Within r2SCAN+rVV10 on rev-vdW-DF2 geometries, an ordered monolayer of the thiol C4H10S (R-SH → RS* + ½ H2, R = butyl) on pristine Cu(100) (grafting density 4.51 molecules/nm², 2 per simulation cell) (remark: not checked against measurements) is found to have a work function of the surface without the monolayer of 4.65 eV.

Within optB88-vdW on rev-vdW-DF2 geometries, an ordered monolayer of the phosphonic acid C11H25O4P (R-PO(OH)2 → RPO3H* + ½ H2, R = 11-hydroxyundecyl) on pristine Mo(110) (grafting density 4.77 molecules/nm², 1 per simulation cell) (remark: not checked against measurements; noisy by about 0.05 eV) is found to have a work function of the surface without the monolayer of 4.85 eV.